Calculated properties

compound, space group, theory, shortest distance between two atoms [Å]
monoclinic Ba2LaNbO6, C2/m, PBEsol, 2.000
monoclinic HfTiGeSi3, C2, PBE, 2.601
theta-Al2O3, C2/m, PBEsol, 1.763
monoclinic Al4GeO8, C2/m, PBEsol, 1.751
monoclinic Ga3Al3As3Bi2Sb, Cm, PBE, 2.508
monoclinic Ge5C3, Cm, PBEsol, 1.530
Ge3STe2, Cm, PBEsol, 2.497
TiO2-B, -, PBEsol, 1.765